OH⁻-induced splitting of the Si–N bond of the water-solvated silicon nitride cluster Si(OH)3-NHSiH3, 6 further explicit waters, etchant at 1 mol/L, associative path; LC-ωPBE-D3(BJ)/SMD//B3LYP-D4 (remark: this method missed its lab check; ωB97M-V's Si-N barriers are far below those from measured etch rates); largest free energy barrier at 25 °C measured from the reactants or any preceding minimum: 62.5 kJ/mol; decadic logarithm of the Eyring–Polanyi rate per bond in s⁻¹ at 25 °C with etchant at 1 mol dm⁻³: 1.8
abstraction reaction Ti(CH3)Cl3 + Cl → Ti(CH2)Cl3 + HCl in the gas phase; CCSD(T)//ωB97X-D3(BJ) (remark: the same calculation in ωB97M-V missed its lab check on activation energies; its basis overbinds saddles with such heavy atoms, so the barrier is probably too low); ΔH‡ (298 K, doublet path, vs. separated reactants): 1.8 kJ/mol
non-crystalline InGaZnO4 formed by cooling at 3 kelvin per picosecond, Ga atom (neighbours O at 1.85, 1.88 and 1.92 Å; H at 1.93 Å; nearest metal Ga at 2.59 Å; 1.86 Å from the defect) with the most spin in its sphere at an O vacancy holding one H (charge 0; as H on metal; the missing O was bonded to 3 Ga; nearest metals Ga at 1.7 Å, Ga at 1.9 Å, Ga at 2.2 Å, Ga at 3.0 Å and Zn at 3.4 Å); r²SCAN (remark: a learned potential made the glass; this form is never the stable one in HSE06); s-projected atomic spin population (PAW sphere): 0.071 electrons; atomic p spin population (PAW sphere): 0.071 electrons; d component of the site-projected spin magnetisation (PAW sphere): 0.013 electrons
monoclinic ZrO2 (P21/c), Cr incorporated on the Zr sublattice (Cr_Zr), charge -1, spin 3/2, about C1 symmetry, nucleus: Zr with 7 O at 2.05 to 2.31 Å, 3.3 Å from the atom with the most spin; HSE06; site spin magnetisation (Voronoi-cell integration): 0.004 electrons; s-projected spin magnetization within the atom's PAW sphere: 0.001 electrons; N_d↑ − N_d↓ in the atom's PAW sphere: 0.003 electrons
In:ZrO2 in the antipolar Pbca phase, 6.25 cation% In, with compensating V_O on 1.56% of O sites, clamped to the polar phase's (001) plane at +2% biaxial strain, in its own lowest orientation, one quasi-random Zr30In2O63 cell; r²SCAN (remark: not checked against measurements); smallest pseudocubic lattice constant: 4.975 Å; intermediate pseudo-cubic cell parameter: 5.182 Å; longest pseudocubic lattice constant: 5.391 Å
β-Ga2O3 (C2/m), defect pair of S incorporated on the O sublattice and Li incorporated on the Ga sublattice (S_O–Li_Ga), charge -1, spin 1/2, on the Ga site with 4 O at a mean 1.84 Å and the O site with 3 Ga at a mean 1.91 Å, about Cs symmetry, nucleus: Ga with 4 O at 1.79 to 1.88 Å, 3.36 Å from the atom with the most spin, mean of 2 alike; HSE06 (remark: this charge is never the stable one; the isotropic part lacks core polarization); smallest-magnitude principal value of the ⁶⁹Ga hyperfine tensor: -9.05 MHz; ⁶⁹Ga principal hyperfine coupling constant (second largest in magnitude): -9.78 MHz; largest-magnitude principal value of the ⁶⁹Ga hyperfine tensor: -10.1 MHz
a-In–Ga–Zn–O with cation ratio In:Ga:Zn = 2:1:3, metal atom (of those within 4 Å) whose 1s level changes most at interstitial H (charge +1); r2SCAN ΔSCF (remark: not checked against measurements; a learned potential made the glass; without the cell's charged background, about 0.2 eV higher per unit of positive charge; most sites include a lasting rearrangement of the glass); average Zn 2p binding energy shift for 13 sites occupied by Zn, with respect to the Zn average in the defect-free film: 0.17 eV; lowest Zn 2p binding energy shift among 13 Zn sites with respect to the Zn average in the defect-free film: -0.05 eV; highest zinc 2p binding-energy shift among the 13 sites occupied by zinc, with that element's mean in the defect-free film taken as zero: 0.57 eV; Zn 2p core-level shift (CLS) averaged over the 9 sites with 4 O as bonded neighbours and referenced to the mean Zn binding energy in the defect-free film: 0.21 eV; Zn 2p core-level shift (CLS) averaged over the 4 sites with 5 O as bonded neighbours and referenced to the mean Zn binding energy in the defect-free film: 0.08 eV
rutile SnO2 (P42/mnm), Co incorporated on the Sn sublattice (Co_Sn), neutral, 1 unpaired electron, 1e20 defects/cm³; r2SCAN + T-matrix and Boltzmann transport (remark: this method missed its lab check; leaves out scattering by the defect's spin or reorientation); mean phonon-defect scattering rate at 1.5 THz (force-constant perturbation only): 0.25 ns⁻¹; mean phonon-defect scattering rate at 2 THz (force-constant perturbation only): 0.88 ns⁻¹; mean phonon-defect scattering rate at 3 THz (force-constant perturbation only): 16 ns⁻¹; mean phonon-defect scattering rate at 4 THz (force-constant perturbation only): 47 ns⁻¹; mean phonon-defect scattering rate at 6 THz (force-constant perturbation only): 49 ns⁻¹; mean phonon-defect scattering rate at 8 THz (force-constant perturbation only): 83 ns⁻¹
inward transport of silicon atoms at the (111)-oriented palladium surface, 1.7 Si atoms/nm², from its most stable site on the surface to that 2.15 to 4.3 Å deep; r2SCAN+rVV10 on rescaled rev-vdW-DF2 geometries (remark: not checked against measurements; the saddle leads to a state with a displaced host atom; not the effective barrier, as the route passes a lower minimum that would trap the atom); E_TS − E_IS without zero-point energy: 0.95 eV
ordered Hf0.5Zr0.5O2 (Pc), Mn incorporated on the Hf sublattice (Mn_Hf), polar orthorhombic phase, Hf and Zr in alternate (001) planes, charge +1, spin 2, about C1 symmetry, nucleus: O with 1 Mn at 1.87 Å and 2 Zr at 2.07 to 2.22 Å, 1.87 Å from the atom with the most spin; PBEsol on HSE06 geometries (remark: a state with opposed spins is lower; the ground state is unsure); isotropic hyperfine interaction with the oxygen-17 nucleus: -1.13 MHz; axial component of the ¹⁷O hyperfine tensor, (A∥ − A_iso)/2: 2.61 MHz; ¹⁷O C_Q: -4.07 MHz; site spin magnetisation (Voronoi-cell integration): 0.056 electrons
Ni(PF3)4 adsorbed on Al/Ni-terminated NiAl(110) precovered with 1.8 CH3CH(CH2)CH3 per nm², 1.64 nm² cell; rev-vdW-DF2; maximum Ni–P bond distance in the adsorbate: 2.10 Å; F–P bond distance in the adsorbate: 1.58 Å
Si, defect pair of Cl at an interstitial site and substitutional Se (Cl_i–Se_Si), charge 0, spin 1/2, about Cs symmetry; HSE06 (remark: probably depends on the cell's size; sensitive to the k-mesh); spin population summed over all Cl atoms: 0.02 electrons; spin population summed over all Se atoms: 0.04 electrons; spin population summed over all Si atoms: 0.95 electrons
gas-phase oxidative addition Rh(MeCp) + Cl2 → Rh(MeCp)Cl2; ωB97X-D3(BJ); d(Cl–Cl) of the cleaved bond in the product: 3.28 Å; MBO of the cleaved Cl–Cl bond in the product: 0.02; r(Rh–Cl) for the bond formed in the product: 2.26 Å; BO_Mayer(Rh–Cl) of the new bond in the product: 0.87; q(Rh) (Hirshfeld, product): 0.39 e
sinoite (Si2N2O), defect pair of C incorporated on the N sublattice and C incorporated on the N sublattice (C_N–C_N), charge 0, spin 1, about C1 symmetry, nucleus: C with 3 Si at 1.81 to 1.82 Å, part of the defect and with the most spin; HSE06; ¹³C hyperfine A-tensor eigenvalue closest to zero: 5.33 MHz; intermediate-magnitude principal value of the ¹³C hyperfine tensor: 10.2 MHz; ¹³C hyperfine principal value A_zz (largest in magnitude): 107 MHz; core-polarization contribution to the ¹³C isotropic hyperfine coupling constant: -39.6 MHz
perovskite BaZrO3 with 2 Ta for Zr and 1 Ba vacancy in 8 formula units, lowest arrangement found, stress-free, space group R-3m; DD-PBE0 on r2SCAN+rVV10 geometries (remark: not checked against measurements); theoretical VBM–CBM gap: 4.8 eV
heavily zinc-doped silicon (Fd-3m, 3.12% of sites substituted, 1.5×10²¹ cm⁻³), periodic array of neutral dopants, at the undoped r2SCAN lattice, no spin-orbit coupling; r²SCAN (remark: the same calculation in HSE06 missed its lab check); theoretical bandgap shift upon doping, measured between the host-like band edges: -0.277 eV